First-principles data

Y5LaO9 (Cm) (under biaxial strain of +0.8% in the (001) plane) was studied in PET-OMAD-S (machine-learned potential), where its strain energy per atom equals 1.404 meV atom⁻¹ and its ⟨σ∥⟩ (tension positive) equals 1.941 GPa.